{"compound": "rutile GeO2 (P42/mnm) with Hf on 4.17% of the Ge sites (1.5×10²¹ cm⁻³)", "system": "periodic array of neutral dopants, at the undoped r2SCAN lattice, no spin-orbit coupling", "method": "LAK on r²SCAN geometries", "remark": "not checked against measurements", "band centre of the second-lowest Hf d impurity band in the conduction band above the VBM [eV]": 6.33, "bottom of the second-lowest Hf d level in the conduction band above the valence band edge [eV]": 5.59, "top of the second-lowest Hf d level in the conduction band above the valence band edge [eV]": 6.68, "percent occupancy of the second-lowest Hf d resonant level in the conduction band [%]": 0.0, "second-lowest Hf d conduction-band level weight on Hf [%]": 50}